First-principles data

ruthenium at the Σ5 (001) twist grain boundary in body-centered cubic molybdenum, one solute atom per 0.99 nm² | RPBE (remark: the same calculation in r2SCAN missed its lab check) | energy change on moving the solute from a substitutional site in bulk Mo to the most stable segregation site: -1.06 eV